[r²SCAN] TaFe2In [Fm-3m]: volume = 14.0 Å³ per atom
[DFT-LDA] AuSbSe2 [No. 166]: volume = 29.7 Å³ per atom